strontium titanium trioxide in P4mm, #99 (at 1.5 GPa) was studied in PBEsol (remark: doubtful), where its lowest optical phonon at the zone centre (negative if imaginary) equals 22.32 cm⁻¹.
Within rev-vdW-DF2, Cd4S2SeTe in Pmm2, #25 is found to have a volume of 24.8 Å³/atom.
Ti2AlN3 in P-3m1, #164 (at 8 GPa) was studied in PBE, where its density of states within about 0.2 eV of the Fermi level equals 0.256 states/eV per atom.
HfZrSnSe6 in P3m1, #156 (constrained to the HfZrSnS6 lattice) was studied in PBE+D3(BJ), where its mean distance to the nearest neighbour equals 2.648 Å and its mean distance from the Se site to its 3 nearest neighbours equals 2.648 Å.